Computed values

Compound & System & Functional & Remark & Thermochemical onset at 0 K [eV] \\
\hline
gas-phase dissociative electron attachment e⁻ + [AlMe2Cl]2 → AlMe2Cl⁻ + AlMe2Cl & - & r²SCAN-D4//ωB97X-D3(BJ) & not checked against measurements & 0.88 \\
gas-phase EI fragmentation pathway RuH$_{2}$Cl + e⁻ → RuH$_{2}$ + Cl⁺ + 2e⁻ & - & B2GP-PLYP-D3(BJ)//ωB97X-D3(BJ) & not checked against measurements; a species has a lower, rearranged form & 16.30 \\
the gas-phase dissociative electron attachment e⁻ + MoMeF5 → MoF5⁻ + CH3 & - & B2GP-PLYP-D3(BJ)//ωB97X-D3(BJ) & not checked against measurements & -2.19 \\
the gas-phase dissociative ionization e⁻ + SiCl2(thf) → SiCl2⁺ + THF + 2 e⁻ & thf: tetrahydrofuran & PBE0-D3(BJ)//ωB97X-D3(BJ) & not checked against measurements & 10.27 \\
reaction SiF(OH)(g) + e⁻ → Si(OH)⁺(g) + F(g) + 2e⁻ & - & ωB97M-V//ωB97X-D3(BJ) & not checked against measurements & 13.02 \\
gas-phase ion-pair dissociation e⁻ + CH$_{2}$I → CH$_{2}$⁺ + I⁻ + e⁻ & - & CCSD(T)//ωB97X-D3(BJ) & not checked against measurements & 10.14 \\
F⁻ production by DEA to gas-phase CF$_{3}$SH with CF$_{2}$SH as the neutral fragment & parent molecule: trifluoromethanethiol & r²SCAN-D4//ωB97X-D3(BJ) & not checked against measurements & 1.74 \\
gas-phase dissociative electron attachment e⁻ + Te(SiMe3)Cl → TeCl + SiMe3⁻ & - & CCSD(T)//ωB97X-D3(BJ) & not checked against measurements & 1.93 \\
gas-phase ion-pair dissociation e⁻ + Al(CF$_{3}$)Cl → Al(CF$_{3}$)⁺ + Cl⁻ + e⁻ & - & B2GP-PLYP-D3(BJ)//ωB97X-D3(BJ) & not checked against measurements & 8.52 \\
reaction NiCl$_{2}$(NH$_{3}$)(g) + e⁻ → NiCl(NH$_{3}$)⁺(g) + Cl(g) + 2e⁻ & - & r²SCAN-D4//ωB97X-D3(BJ) & not checked against measurements & 11.17 \\
the gas-phase dissociative ionization e⁻ + Al(SiMe3)Cl2 → AlCl2 + SiMe3⁺ + 2 e⁻ & - & r²SCAN-D4//ωB97X-D3(BJ) & not checked against measurements & 9.14 \\
gas-phase dissociative ionization e⁻ + W(tBu)Cl5 → W(tBu)Cl4 + Cl⁺ + 2 e⁻ & - & ωB97M-V//ωB97X-D3(BJ) & not checked against measurements & 14.69 \\
gas-phase ion-pair formation e⁻ + MgH(iPr) → MgH⁻ + iPr⁺ + e⁻ & - & B2GP-PLYP-D3(BJ)//ωB97X-D3(BJ) & not checked against measurements & 8.75 \\
gas-phase dissociative ionization e⁻ + Si(NMe2)(OH) → Si(OH)⁺ + NMe2 + 2 e⁻ & - & B2GP-PLYP-D3(BJ)//ωB97X-D3(BJ) & not checked against measurements & 10.60 \\
reaction CCl$_{2}$I$_{2}$(g) + e⁻ → CClI$_{2}$⁺(g) + Cl(g) + 2e⁻ & - & CCSD(T)//ωB97X-D3(BJ) & - & 10.42 \\
dissociative electron capture by SiCl(OH)$_{2}$ in the gas phase giving SiCl(OH) + OH⁻ & - & B2GP-PLYP-D3(BJ)//ωB97X-D3(BJ) & not checked against measurements & 1.71 \\